DFT results

Task: estimate the r²SCAN+rVV10 result for a shorted metal-ferroelectric-metal structure of Pca2_1 Hf$_{0.5}$Zr$_{0.5}$O$_{2}$(001) with O-terminated IrO$_{2}$(100) as top and bottom electrodes (8 cation planes thick, ordered alloy, rutile IrO2 strained to fit the film, abrupt single-domain model, polarization counted from cubic fluorite, with 1/2 O removed for each outermost cation at its top interface, polarized toward the top interface, at the interface that the polarization points away from) (remark: not checked against measurements; an electrode reconstructed; the film became distorted at an interface; the film reconstructed here).
Answer: Hf(film)–O(electrode) contacts per unit interface area 6.3 per nm², shortest distance from a film hafnium atom to an electrode oxygen atom 2.14 Å, average Hf(film)–O(electrode) contact distance 2.39 Å, Zr(film)–Ir(electrode) contacts per unit interface area 7.6 per nm², shortest distance from a film zirconium atom to an electrode iridium atom 2.88 Å and average Zr(film)–Ir(electrode) contact distance 3.38 Å